With r2SCAN, we obtain for an isolated O solute atom in ordered Hf$_{0.5}$Ti$_{0.5}$N (space group P4/mmm) a heat of solution of O on N's site of -4.59 eV, a heat of solution of O on N's site at saturation of 0.66 eV and a change of volume by one atom of O on N's site of 1.3 Å³.